Calculated properties

An O atom (in CO; bonded to C) of reacted Mo(CO)6 (split into C5MoO5 (on Pt) and CO (on Pt)) on Pt(111) (clean surface) (coverage 0.94 per nm²) was studied in r2SCAN+rVV10 (remark: other products may be lower), where its d_O-C equals 1.14 Å and its vertical position with respect to the top non-H surface atom prior to adsorption equals 3.1 Å. Within r2SCAN+rVV10, an O atom (bonded to C, and to Mg of the surface; one of 2 alike) of intact adsorbed Mo(CO)6 on clean MgO(100) (coverage 0.71 per nm²) (remark: a bond of the surface opens) is found to have a d_O-C of 1.16 Å, a d(O–Mg_surf) of 2.35 Å and a vertical position with respect to the top non-H surface atom prior to adsorption of 2.3 Å. An O atom (bonded to C and Ti) of intact adsorbed Ti(OMe)4 on bare NiSi (010) substrate (Pnma axes, b < a, c) (coverage 0.89 per nm²) was studied in r2SCAN+rVV10 (remark: the thin slab distorts; the surface is metastable, as it has a lower form; partly dissociated, with a bond stretched by over 18%), where its d_O-C equals 1.41 Å, its d_O-Ti equals 1.77 Å and its vertical position with respect to the top non-H surface atom prior to adsorption equals 3.1 Å. Within r2SCAN+rVV10, an O atom (in CO; bonded to C) of reacted W(CO)6 (split into C5O5W (on Ge) and CO (on Ge)) on unpassivated germanium (100) in the p(2×2) tilted-dimer structure (coverage 0.78 per nm²) (remark: other products may be lower) is found to have a d_O-C of 1.14 Å and a vertical position with respect to the top non-H surface atom prior to adsorption of 1.7 Å.